First-principles data

## Co substituting for Si at the coincidence interface of Si-terminated CoSi2(111) with N-terminated wurtzite AlN(000-1), one antisite atom per 1.10 nm², matched at 9:13 surface cells, rotated by 13.9°, AlN strained by 0.7% and 0.7%
r2SCAN results
remark: not checked against measurements; an idealized interface, with no sites tried inside the AlN; the conductor would break within itself first
antisite free-surface segregation energy, CoSi2 fracture surface vs bulk CoSi2 substitutional site (negative if favourable): -1.04 eV

## Sb_Si at the CoSi2(111) (Si-terminated)/TaN(0001) (WC-type, N-terminated) coincidence interface, one solute atom per 0.86 nm², matched at 7:12 surface cells, rotated by 10.9°, TaN strained by -2.2% and -2.2%
r2SCAN results
remark: not checked against measurements; an idealized interface, with no sites tried inside the TaN; a lower structure may exist; the clean interface may be only metastable; the conductor would break within itself first; the fracture surfaces are metastable
ΔE_FS of a substitutional solute, bulk CoSi2 site to CoSi2 fracture surface (negative if bound): -2.38 eV